First-principles data

- cyclo-CH₂CH₂CH₂CH₂CH₂CH₂CH₂CH adsorbed on Cu(111): rev-vdW-DF2 closest C(ads)–Cu(surf) contact 2.08 Å, r_max(C–C), adsorbate-internal bonds 1.55 Å